Simulation summary

N_O in bixbyite In2O3 (charge +3, 2 unpaired electrons, N relaxed off the site, no free-carrier scattering, 1e20 defects/cm³) was studied in PBEsol (partly with r2SCAN force constants) + T-matrix and Boltzmann transport (remark: the same calculation in r2SCAN missed its lab check on dopants that give free carriers; the defect's scattering is probably a little low; leaves out scattering by the defect's spin or reorientation; rough, as an atom is too loosely held to be harmonic), where its lattice thermal conductivity at 300 K (with only the defect's force-constant change) equals 7.47 W/(m K).
Ag_C in 4H-SiC [P63mc] (4H polytype, hexagonal (h) C site, charge +3, no free-carrier scattering, 1e20 defects/cm³, averaged over directions) was studied in r2SCAN + T-matrix and Boltzmann transport (remark: this method missed its lab check on dopants that give free carriers; the defect's scattering is probably a little low), where its lattice thermal conductivity at 300 K (free paths limited by boundaries to 20 nm) equals 24.3 W/(m K), its lattice thermal conductivity at 300 K (free paths limited by boundaries to 100 nm) equals 52.9 W/(m K) and its lattice thermal conductivity at 300 K (free paths limited by boundaries to 1000 nm) equals 95.8 W/(m K).
Within HSE06 (partly with r2SCAN force constants) + T-matrix and Boltzmann transport, Al_C in C [Fd-3m] (charge +1, 2 unpaired electrons, no free-carrier scattering) (remark: the same calculation in r2SCAN missed its lab check on dopants that give free carriers; leaves out scattering by the defect's spin or reorientation; rough, as its spin state depends on the k-points) is found to have a lattice thermal conductivity at 300 K (1e17 defects/cm³) of 2590 W/(m K), a lattice thermal conductivity at 300 K (1e18 defects/cm³) of 2410 W/(m K), a lattice thermal conductivity at 300 K (1e19 defects/cm³) of 1660 W/(m K), a lattice thermal conductivity at 300 K (1e20 defects/cm³) of 702 W/(m K) and a lattice thermal conductivity at 300 K (1e21 defects/cm³) of 252 W/(m K).
Within r2SCAN + T-matrix and Boltzmann transport, Be_Zn in O1 Zn1 (neutral, 1e20 defects/cm³) (remark: this method missed its lab check) is found to have a lattice thermal conductivity at 300 K (perpendicular to c) of 37.3 W/(m K) and a lattice thermal conductivity at 300 K (along c) of 41.3 W/(m K).
Within HSE06 (partly with r2SCAN force constants) + T-matrix and Boltzmann transport, Nb_Ga in Ga1 N1 (charge +2, no free-carrier scattering, 1e20 defects/cm³, averaged over directions) (remark: the same calculation in r2SCAN missed its lab check on dopants that give free carriers; the defect's scattering is probably a little low; from a small supercell, whose images affect the defect strongly) is found to have a lattice thermal conductivity at 300 K (with only the defect's force-constant change) of 161 W/(m K).
Within PBEsol (partly with r2SCAN force constants) + T-matrix and Boltzmann transport, Si_i in As1 Ga1 (charge +2, no free-carrier scattering, 1e20 defects/cm³) (remark: the same calculation in r2SCAN missed its lab check on dopants that give free carriers; the defect's scattering is probably a little low; from a small supercell, whose images affect the defect strongly) is found to have a lattice thermal conductivity at 300 K (free paths limited by boundaries to 20 nm) of 4.49 W/(m K), a lattice thermal conductivity at 300 K (free paths limited by boundaries to 100 nm) of 8.57 W/(m K) and a lattice thermal conductivity at 300 K (free paths limited by boundaries to 1000 nm) of 16.0 W/(m K).
P_O in Mg1 O1 (neutral, 1 unpaired electron) was studied in PBEsol (partly with r2SCAN force constants) + T-matrix and Boltzmann transport (remark: the same calculation in r2SCAN missed its lab check; leaves out scattering by the defect's spin or reorientation; the change in the bonds probably reaches beyond the atoms calculated; sensitive to a small gap between the defect's levels), where its lattice thermal conductivity at 300 K (1e17 defects/cm³) equals 54.2 W/(m K), its lattice thermal conductivity at 300 K (1e18 defects/cm³) equals 53.6 W/(m K), its lattice thermal conductivity at 300 K (1e19 defects/cm³) equals 49.3 W/(m K), its lattice thermal conductivity at 300 K (1e20 defects/cm³) equals 32.2 W/(m K) and its lattice thermal conductivity at 300 K (1e21 defects/cm³) equals 11.7 W/(m K).
Sn_Si in Si (neutral, 1e20 defects/cm³) was studied in PBEsol (partly with r2SCAN force constants) + T-matrix and Boltzmann transport (remark: the same calculation in r2SCAN missed its lab check), where its lattice thermal conductivity at 300 K (free paths limited by boundaries to 20 nm) equals 12.1 W/(m K), its lattice thermal conductivity at 300 K (free paths limited by boundaries to 100 nm) equals 22.7 W/(m K) and its lattice thermal conductivity at 300 K (free paths limited by boundaries to 1000 nm) equals 34.8 W/(m K).
Interstitial C in zinc-blende BP [F-43m] (charge +1, 1 unpaired electron, no free-carrier scattering, 1e20 defects/cm³) was studied in PBEsol (partly with r2SCAN force constants) + T-matrix and Boltzmann transport (remark: the same calculation in r2SCAN missed its lab check on dopants that give free carriers; leaves out scattering by the defect's spin or reorientation; from a small supercell, whose images affect the defect strongly), where its lattice thermal conductivity at 300 K (with only the defect's force-constant change, as if it had no mass) equals 192 W/(m K).
Within PBEsol (partly with r2SCAN force constants) + T-matrix and Boltzmann transport, O_As in Al1 As1 (charge +1, O relaxed off the site, no free-carrier scattering, 1e20 defects/cm³) (remark: the same calculation in r2SCAN missed its lab check on dopants that give free carriers) is found to have a lattice thermal conductivity at 300 K (with only the defect's mass change) of 48.0 W/(m K).
Within r2SCAN + T-matrix and Boltzmann transport, Cu on B's site in BN [F-43m] (charge -2, no free-carrier scattering, 1e20 defects/cm³) (remark: this method missed its lab check on dopants that give free carriers) is found to have a lattice thermal conductivity at 300 K (with only the defect's mass change) of 366 W/(m K).
Within r2SCAN + T-matrix and Boltzmann transport, interstitial H in zinc-blende InP [F-43m] (charge -1, no free-carrier scattering, 1e20 defects/cm³) (remark: this method missed its lab check on dopants that give free carriers; the defect's scattering is probably a little low; rough, as an atom is too loosely held to be harmonic) is found to have a lattice thermal conductivity at 300 K (free paths limited by boundaries to 20 nm) of 3.86 W/(m K), a lattice thermal conductivity at 300 K (free paths limited by boundaries to 100 nm) of 8.29 W/(m K) and a lattice thermal conductivity at 300 K (free paths limited by boundaries to 1000 nm) of 14.1 W/(m K).
Interstitial Mg in zinc-blende GaP [F-43m] (charge +2, no free-carrier scattering, 1e20 defects/cm³) was studied in HSE06 (partly with r2SCAN force constants) + T-matrix and Boltzmann transport (remark: the same calculation in r2SCAN missed its lab check on dopants that give free carriers; the defect's scattering is probably a little low), where its lattice thermal conductivity at 300 K (free paths limited by boundaries to 20 nm) equals 6.27 W/(m K), its lattice thermal conductivity at 300 K (free paths limited by boundaries to 100 nm) equals 14.1 W/(m K) and its lattice thermal conductivity at 300 K (free paths limited by boundaries to 1000 nm) equals 33.5 W/(m K).
Within PBEsol (partly with r2SCAN force constants) + T-matrix and Boltzmann transport, Zn_Zr in monoclinic ZrO2 (charge -2, no free-carrier scattering, 1e20 defects/cm³, averaged over directions) (remark: the same calculation in r2SCAN missed its lab check on dopants that give free carriers; the defect's scattering is probably a little low; the host's anharmonic force constants fit less well than usual) is found to have a lattice thermal conductivity at 300 K (with only the defect's force-constant change) of 8.18 W/(m K).
N on Ge's site in diamond-cubic Ge [Fd-3m] (charge -1, no free-carrier scattering, 1e20 defects/cm³) was studied in HSE06 (partly with r2SCAN force constants) + T-matrix and Boltzmann transport (remark: the same calculation in r2SCAN missed its lab check on dopants that give free carriers; from a small supercell, whose images affect the defect strongly; the force constants are rough), where its lattice thermal conductivity at 300 K (free paths limited by boundaries to 20 nm) equals 7.37 W/(m K), its lattice thermal conductivity at 300 K (free paths limited by boundaries to 100 nm) equals 14.8 W/(m K) and its lattice thermal conductivity at 300 K (free paths limited by boundaries to 1000 nm) equals 25.5 W/(m K).
Ga_Sn in rutile SnO2 (charge -1, no free-carrier scattering, 1e20 defects/cm³, averaged over directions) was studied in r2SCAN + T-matrix and Boltzmann transport (remark: this method missed its lab check on dopants that give free carriers), where its lattice thermal conductivity at 300 K (with only the defect's mass change) equals 44.0 W/(m K).